CsMnHP3O10 in C2 by r2SCAN+U -> electrons per atom (filled shells, Cs 5p) 6.0, band centre from the valence band top (filled shells, Cs 5p) -6.18 eV, electrons per atom (filled shells, Mn 3d) 4.8, band centre from the valence band top (filled shells, Mn 3d) -3.57 eV, electrons per atom (filled shells, H 1s) 0.4, band centre from the valence band top (filled shells, H 1s) -8.06 eV
Y2S2BrCl in Pmm2 by r2SCAN+rVV10 -> nearest neighbours (Y–Cl) 2.66 Å, nearest neighbours (Y–S) 2.71 Å, nearest neighbours (Y–Br) 2.81 Å
K3H2At3 in P-1 by DFT-HSE06 -> computed least direct gap 4.31 eV, computed band gap with spin-orbit coupling 3.40 eV, computed least direct gap with spin-orbit coupling 3.40 eV
YCu4In8 in I4/mmm by DFT-r2SCAN -> mean Bader charge (Y) 1.55 e, mean Bader charge (Cu) -0.24 e, mean Bader charge (In) -0.08 e
RbLaNb6Cl18 in R3 by r2SCAN+rVV10 -> formation energy -1.87 eV per atom
BaMg3 in Fm-3m by DFT-r2SCAN -> colour CIELAB (L*) 83, colour CIELAB (a*) 1, colour CIELAB (b*) -3, colour CIELAB (C*) 3
Na3AgNp3S8 in R-3m by DFT-r2SCAN -> magnetic moment 0.00 μB per atom
MnOSe in Pnma by r2SCAN+rVV10 -> mean Bader charge (Mn) 1.53 e, mean Bader charge (O) -1.08 e, mean Bader charge (Se) -0.45 e